Within DFT-PBE, Au2SrNa in Cmcm (spin-unpolarized) is found to have a density of 7.69 g/cm³, a cohesive energy of 2.72 eV/atom and a states at Fermi level of 0.34 per eV per atom. Within DFT-r2SCAN, LiAuF4 in I4/mcm is found to have a formation energy of -1.87 eV per atom. Within r2SCAN+U+rVV10, PbMn2O4 in Ama2 is found to have a density of 7.33 g/cm³. Within r2SCAN+rVV10, cubic perovskite PbMoO3 in Pm-3m is found to have a formation energy of -1.76 eV per atom. β-CrCsI3 in Pbcn was studied in DFT-PBE, where its largest atomic moment equals 3.59 μB, its magnetisation equals 0.00 T and its lead of parallel spins over the best other order equals -17 meV per magnetic atom. In the lab, it shows an ordered moment of 3.16 μB (β, for Cr, 1.2 K, neutron diffraction). MgNi2 in Fd-3m was studied in DFT-r2SCAN, where its density equals 6.14 g/cm³, its energy above competing phases equals -62 meV/atom, its cohesive energy equals 3.83 eV/atom and its states at Fermi level equals 0.80 per eV per atom. Within r2SCAN+rVV10, AlCdLiF6 in R-3 is found to have a formation energy of -3.19 eV per atom. Within rev-vdW-DF2, PtGeI6 in R-3 is found to have an energy above competing phases of 33 meV/atom.